DFT results

I-copper tungsten sulfide; r2SCAN; D_calc: 4.68 g cm⁻³; formation energy with respect to competing phases: 7 meV atom⁻¹; atomization energy per atom: 4.49 eV/atom